Simulation summary

crystal, symmetry, method, volume per atom [Å³/atom]
rock-salt HfC, Fm-3m, revPBE, 12.7